4H-carborundum, boron–gallium complex (B_Si–Ga_Si), 4H polytype, charge -1, spin 1/2, on the hexagonal site of Si and the hexagonal site of Si, about C1 symmetry, nucleus: C with 3 Si at 1.85 to 1.87 Å and 1 Ga at 1.98 Å, 3.29 Å from the atom with the most spin | HSE | isotropic HFCC for ¹³C 6.44 MHz | ¹³C anisotropic hyperfine parameter b (A∥ = a + 2b) 7.06 MHz | net unpaired spin inside the atomic Voronoi polyhedron 0.063 electrons | s-projected spin magnetization within the atom's PAW sphere 0.002 electrons | PAW-sphere p spin population of the atom 0.038 electrons
cubic diamond (carbon), substitutional scandium impurity, charge 0, spin 1/2, about Cs symmetry, nucleus: C with 3 C at 1.46 to 1.51 Å and 1 Sc at 1.86 Å, with the most spin, mean of 2 alike | r²SCAN on HSE06 geometries (remark: in a test radical the isotropic part was over 25% off the all-electron value) | isotropic HFCC for ¹³C 56.5 MHz | ¹³C anisotropic hyperfine parameter b (A∥ = a + 2b) 39.5 MHz